Simulation summary

## YGaN2 (P3m1), in the InGaN2 lattice
DFT-PBE results
second-order elastic constant C33: 254.6 GPa
second-order elastic constant C44: 5.88 GPa
Poisson's ratio from the Hill-averaged bulk and shear moduli: 0.433